Computed values

Formula  Symmetry  System  Theory  Remark  Result
Cs₂Cu₂SSe  Amm2, no. 38  -  GGA-PBEsol  -  volume 33.9 Å³ per atom
Y₂FeAu  P4/mmm, no. 123  -  PET-OMat-S (machine-learned potential)  -  shear modulus (Hill average) 26.84 GPa; Young's modulus (Hill average) 70.96 GPa; elastic constant C11 104.2 GPa; elastic constant C12 31.04 GPa; elastic constant C13 55.75 GPa; elastic constant C33 110.6 GPa
U₂AsPS₂  P4/nmm, no. 129  (1,1) superlattice  r²SCAN  -  formation energy -1.49 eV per atom
TiSiO4  I41/amd  -  r²SCAN  doubtful  mean electron effective mass 4.84 electron masses